Calculated properties

| formula | space group | case | functional | remark | result |
|---|---|---|---|---|---|
| (1 0 0)-oriented CaMgCu surface | Pbcm | 11.4-Å-thick slab | DFT (r2SCAN) | - | surface energy 0.7 J/m² |
| Hf4AuGeN2 | P-6m2 | neutral Au vacancy, 32-atom cell | hybrid DFT (HSE06) | - | density of states within about 0.4 eV of the Fermi level 0.339 states/eV per atom |
| Au2Ag7InSn2 | P3m1 | point defect Vac_In×, supercell size: 48 atoms | r²SCAN+SOC | - | density of states within about 0.4 eV of the Fermi level 0.298 states/eV per atom |
| BaMnIrAs2 | I-4m2 | point defect Vac_Ba×, 25 atoms per supercell, pure elements as reference | DFT (r2SCAN) | not the ground state | formation energy 2.8 eV |
| Rb3AsS4 | I-43m | - | revTPSS | - | hole mass (harmonic mean over directions) 1.966 m_e |
| Ca2PdCuAl4 | Amm2 | - | hybrid DFT (HSE06) | - | density of states within about 0.4 eV of the Fermi level 0.324 states/eV per atom |
| BaMgGa3 | I-4m2 | - | DFT (PBEsol) | - | lattice constant a 4.503 Å; lattice constant c 11.35 Å; density 5.352 g/cm³; mean distance to the nearest neighbour 2.812 Å; shortest distance between two atoms 2.581 Å |
| Ag2In | P-62m | point defect Cd_In (site 1 of 2), doped with 16.7% cadmium | DFT-LDA | doubtful: the k-mesh, or the interpolation on it, may be too coarse | density of states within about 0.4 eV of the Fermi level 0.237 states/eV per atom |
| Rh2NiAl | Fm-3m | - | DFT (PBEsol) | - | lowest optical phonon at the zone centre (negative if imaginary) 161.7 cm⁻¹ |
| Cs2PdAuO4 | Amm2 | - | DFT (PBEsol) | - | elastic Debye temperature 163.0 K |
| Sb3AsS6 | Pmc2_1 | two-dimensional (2D) nanosheet, 2 layers thick | HSE06+D3(BJ) | doubtful | electron affinity 4.7 eV |
| GaTaO4 | Pna21 | (100) surface, 8.4 Å film | hybrid DFT (HSE06) | - | electron affinity 4.1 eV |
| (1 1 1)-oriented Pd2Ni6N surface | Fm-3m | 4.2-Å-thick slab | DFT (PBEsol) | - | surface energy 2.0 J/m² |
| Pd3In2Sb | - | (110) slab, ca. 12 Å thick, in the ordered crystal's own setting | DFT (r2SCAN) | - | calculated band gap 0.0 eV |
| Sc3PdCu8 | P3m1 | point defect Vac_Sc× (next to 12 Cu, 3 Pd and 1 Sc), 36 atoms per supercell, pure elements as reference | PET-MAD-S 1.6 (machine-learned potential) | - | formation energy 3.2 eV |
| Mg4CuGa | C2/c | neutral Ga-on-Mg antisite (12-fold site), 24-atom cell | DFT (r2SCAN) | - | density of states within about 0.4 eV of the Fermi level 0.337 states/eV per atom |
| (0 0 1)-oriented LaPdGe2 surface | Cmcm | 8.8-Å-thick slab | DFT (PBEsol) | - | density of states within about 0.2 eV of the Fermi level 0.515 states/eV per atom |
| CaSc4Zn5 | P4/mmm | - | PET-OMat-S (machine-learned potential) | - | formation energy -0.3 eV per atom |
| Ta2Co2AlSb | I-42d | point defect Vac_Al×, 24 atoms per supercell, pure elements as reference | hybrid DFT (HSE06) | doubtful: it includes the strain energy of another functional's geometry | formation energy 5.7 eV |
| Sn7Ge2Si7 | P2 | point defect Ga_Sn (site 4 of 5), 1 out of 14 | DFT (r2SCAN) | - | substitution energy 0.0 eV |
| Cr2ZnC | P6_3/mmc | - | mBEEF | - | density of states within about 0.4 eV of the Fermi level 0.639 states/eV per atom; spin polarisation near the Fermi level 15.24 % |
| W2Mo4AlGa | Pmmm | - | LAK | - | calculated band gap 0.0 eV |
| AlGaBi2S4 | C2/m | - | MACE-MPA-0 (machine-learned potential) | - | highest zone-centre vibration of the computed cell 358.4 cm⁻¹; energy of mixing from AlBiS2 and GaBiS2 in the C2/c structure 0.749 meV/atom |
| Ti5Pd | P4/mmm | - | PET-OMat-S (machine-learned potential) | - | shear modulus (Hill average) 44.42 GPa; Young's modulus (Hill average) 118.0 GPa; elastic constant C11 177.9 GPa; elastic constant C12 61.19 GPa; elastic constant C13 103.2 GPa; elastic constant C33 136.3 GPa |
| Ni2In3 | P-3m1 | point defect W_Ni, 1 out of 12 | hybrid DFT (HSE06) | doubtful | substitution energy 3.3 eV |
| Ca10LiIn | P-1 | - | DFT (PBEsol) | - | volume 37 Å³ per atom |
| CoAlGe | P4/nmm | (100) surface, 11.7 Å film | optB86b-vdW | - | density of states within about 0.2 eV of the Fermi level 0.554 states/eV per atom; spin polarisation near the Fermi level 2.74 %; largest spin moment on one atom 0.133 μB |
| Ga5N2P2Sb | R3m | - | PET-MAD-S 1.6 (machine-learned potential) | - | formation energy -0.2 eV per atom |
| (1 0 0)-oriented eta-AuSn4 surface | Ccce | 9.8-Å-thick slab | DFT (PBEsol) | doubtful: the k-mesh, or the interpolation on it, may be too coarse | density of states within about 0.2 eV of the Fermi level 0.520 states/eV per atom |
| (1 0 0)-oriented KNi2Sb2P2 surface | Immm | 6.3-Å-thick slab | DFT (r2SCAN) | - | surface energy 0.8 J/m² |
| Zr5Si3N | P63/mcm | Nb substituting for Zr (8-fold site), 1 in 20 | DFT (r2SCAN) | - | lattice constant a 7.909 Å; lattice constant c 5.581 Å; mean distance from the doped site to its 8 nearest neighbours 2.727 Å; change in volume per atom -0.880 % |
| NbRhCo4 | F-43m | - | vdW-DF2 | - | density of states within about 0.4 eV of the Fermi level 1.444 states/eV per atom; spin polarisation near the Fermi level -50.52 %; largest spin moment on one atom 1.297 μB |